Task: estimate the r2SCAN on HSE06 geometries result for the Sr vacancy in tetragonal strontium titanium oxide [I4/mcm, #140] (charge -1, spin 1/2, about C1 symmetry, nucleus: Sr with 12 O at 2.62 to 2.87 Å, 2.72 Å from the atom with the most spin) (remark: this charge is never the stable one; some of the distortion may be the host's own).
Answer: ⁸⁷Sr QCC (eQV_zz/h) 5.31 MHz and net spin within the atom's Voronoi cell -0.004 electrons